Simulation summary

When AuCuNi2Sn8 [#123] (m/n superlattice, m = 2, n = 2) is calculated with BEEF-vdW, the calculated energy gap is 0.00 eV.

We ran DFT-r2SCAN on NiRh2W [#38] and found that its cell volume per atom is 13.3 Å3/atom.

We ran TM on a sheet of Ti2PSe2 (two layers, parallel, Se over Se) and found that its average DOS within approximately ±0.2 eV of the Fermi level is 0.392 states/eV per atom.

We ran DFT-PBEsol on AlGaNi2Pd2Pt2 [#47] (m/n superlattice, m = 1, n = 1) and found that its calculated energy gap is 0.00 eV.

We ran r2SCAN+SOC on Ru2Ta5V5 [#47] (m/n superlattice, m = 1, n = 1) (remark: doubtful: it includes the strain energy of another functional's geometry) and found that its formation energy is -0.16 eV per atom.

When HfSSe2TaTe [#6] (m/n superlattice, m = 2, n = 2) is calculated with r2SCAN+rVV10, the cell volume per atom is 24.0 Å3/atom.

We ran DFT-PBEsol on Mo3Nb2Ta [#65] and found that its average DOS within approximately ±0.4 eV of the Fermi level is 0.683 states/eV per atom.

When NiPdSi [#129] is calculated with DFT-r2SCAN, the unit-cell edge length a is 3.533 Å, the c is 6.041 Å, the ρ_calc is 8.509 g/cm^3, the avg. NN distance rNN is 2.319 Å and the avg. distance from Ni to its 8 NNs is 2.394 Å.